Simulation summary

* α-cristobalite SiO$_2$(101) with single silanols (one OH per surface Si) at 4.9 per nm², reaction O-SiMe2(NMe2)* + O3 → O-SiMe(NMe2)(OOOMe)* (oxidant's insertion; following O-H* + SiMe2(NMe2)2 → O-SiMe2(NMe2)* + HNMe2; the grafted Si is bonded to one O of the surface), cell cross-section 1.63 nm² parallel to the surface: HSE06-D3(BJ)//r²SCAN+rVV10 (remark: not checked against measurements) reactant adsorption energy (negative if bound) -0.17 eV, ΔE$_{rxn}$ from the separated reactants to the product -2.89 eV